DFT results

At the r²SCAN+SOC level, WC-type ZrS shows an energy of formation of -1.89 eV/atom.
According to PBEsol+D3(BJ), ScAcTeO6 (space group No. 149) has an energy of formation of -2.61 eV/atom.
At the r2SCAN meta-GGA level, Cu4AuZr (space group No. 216) shows an energy of formation of -0.29 eV/atom.
At the r²SCAN-L level, Pd8Pt2NbTa (space group No. 12) shows an energy of formation of -0.40 eV/atom.
At the r2SCAN meta-GGA level, Hg2As3Br (space group C2/c) shows an energy of formation of -0.25 eV/atom.
According to HSE06 hybrid DFT, luzonite-type InGa3P4 (space group P-43m) has an energy of formation of -0.44 eV/atom.
At the HSE06 hybrid DFT level, AlGa4InSb6 (space group No. 156) (remark: doubtful: it includes the strain energy of another functional's geometry) shows an energy of formation of -0.24 eV/atom.
At the r2SCAN meta-GGA level, Zn2HgCd3Te6 (space group No. 8) shows an energy of formation of -0.49 eV/atom.
According to revTPSS, Ta2Nb3W (space group Cm) (remark: doubtful: it includes the strain energy of another functional's geometry) has an energy of formation of -0.01 eV/atom.
According to HSE06 hybrid DFT, PbCsBr3 (space group No. 167) has an energy of formation of -1.46 eV/atom.
According to SCAN, LaScSi2 (space group No. 38) has an energy of formation of -0.71 eV/atom.
According to revTPSS, CaTiNbIr2 (space group I-4m2) has an energy of formation of -0.45 eV/atom.